Computed values

* reaction Rh(C2H4)2(acac)* → Rh(CH3C(O)CHC(CH2)O)(C2H4)2* + H* on Rh(211) precovered with 5.6 Al per nm², 1.78 nm² cell, acac: acetylacetonate: r²SCAN+rVV10//rev-vdW-DF2 (remark: the same calculation in rev-vdW-DF2 missed its lab check on clean surfaces' barriers; the slab's lower magnetic state isn't used) apparent activation energy relative to the gas-phase reactant -2.95 eV
* dissociation of Mo(acac)3* into Mo(acac)2* and acac* on Mo(110) with 11.4 preadsorbed Si atoms per nm², 1.75 nm² cell, acac: acetylacetonate: RPBE//rev-vdW-DF2 (remark: the barrier may be far too high, as the path may not begin at the reactant's lowest pose; the path may rise further; only an estimate, as no saddle converged) apparent activation energy relative to the gas-phase reactant 1.89 eV
* N₂H₄* → NH₂NH* + H* on Ru(0001) already carrying 2.0 × 10¹⁴ CH₂CHCHCH₂/cm², 1.02 nm² cell: r²SCAN+rVV10//rev-vdW-DF2 (remark: the same calculation in rev-vdW-DF2 missed its lab check on clean surfaces' barriers; any barrier to entering the layer is left out) apparent activation energy relative to the gas-phase reactant -0.51 eV
* reaction chd* → cyclo[CH2CHCHCHCHCH]* + H* on Ir(111) precovered with 1.9 (MeCp) per nm², 1.61 nm² cell, chd: 1,3-cyclohexadiene: rev-vdW-DF2 (remark: this method missed its lab check on clean surfaces' barriers; any barrier to entering the layer is left out) apparent activation energy relative to the gas-phase reactant -1.53 eV